First-principles data

| formula | symmetry | system | method | remark | top optical phonon [cm⁻¹] |
|---|---|---|---|---|---|
| MnP-type nickel monogermanide | - | (001) in-plane biaxial strain of -3% | DFT-HSE06 | without LO-TO splitting | 295 |
| RuNiCuGa | F-43m | - | DFT-PBEsol | without LO-TO splitting | 246 |